Simulation summary

With PET-MAD-S 1.6 (machine-learned potential), we obtain for NbMoW5 (Cm, monoclinic) a formation energy referenced to the R-3m phases of NbMo6 and NbW6 of 1.251 meV/atom.